Calculated properties

* LaCd₅ (space group P6/mmm, hexagonal), on the lattice of LaAg5: DFT (r2SCAN) mean distance to the nearest neighbour 2.890 Å, mean distance from the Cd site to its first shell of neighbours 2.830 Å
* NaCl-type magnesium selenide, -1.5% uniaxial strain along [111]: DD-r2SCANH calculated smallest direct gap 4.291 eV [expt.: unstrained MgSe (zincblende, F-43m): band gap 4.0 eV]
* TiAl₂Si (space group I4/mmm, tetragonal), on the lattice of ZrAl2Si: hybrid DFT (HSE06) lowest optical phonon at the zone centre (negative if imaginary) 164.2 cm⁻¹
* scandium niobate (space group C2/c, monoclinic): DFT (r2SCAN) static dielectric constant 29
* LiNaCl₂ (space group I4̄2d, tetragonal): DFT (PBEsol) formation energy -1.8 eV/atom
* ZnGaAlS2O2 (space group C2), +2% biaxial strain in the (001) plane, other dimensions held: MACE-MPA-0 (machine-learned potential) energy relative to the unstrained cell 6.572 meV/atom, mean in-plane stress, positive in tension 2.918 GPa
* Y₆WO₁₂ (space group R3̄, rhombohedral), +1.2% uniaxial strain along [0001]: PET-MAD-S 1.6 (machine-learned potential) lowest optical phonon at the zone centre (negative if imaginary) 112.1 cm⁻¹
* Mo₄Al₃Pt (space group Fmm2, orthorhombic): rev-vdW-DF2 density of states within about 0.2 eV of the Fermi level 0.560 states/eV per atom
* NiAgCu₃ (space group Imm2, orthorhombic), -1.5% biaxial strain in the (001) plane: hybrid DFT (HSE06) volume 13 Å³/atom
* MgAg2GeS4 (space group P-42m): DFT (PBEsol) formation energy -0.5 eV/atom
* CdZn₆O₇ (space group R3m, rhombohedral): DFT (PBEsol) formation energy -1.4 eV/atom
* Cu₂In (space group P4/nmm, tetragonal): AM05 volume 15 Å³/atom
* CsNa₂Au₃Bi₂ (space group R3̄m, rhombohedral): r2SCAN+SOC formation energy -0.4 eV/atom
* IrO2 (space group P42/mnm): DFT (PBEsol) density of states within about 0.4 eV of the Fermi level 0.462 states/eV per atom
* TiAgCuSn (space group F4̄3m, cubic), on the lattice of TiRhCuSn: DFT (r2SCAN) (remark: doubtful) density of states within about 0.2 eV of the Fermi level 0.663 states/eV per atom, mean Fermi velocity 3.028 10⁵ m/s, largest spin moment on one atom 0.183 μB
* TaTiNb₄Si₄ (space group P4/m, tetragonal), +1% biaxial strain in the (001) plane, other dimensions held: hybrid DFT (HSE06) calculated band gap 0.0 eV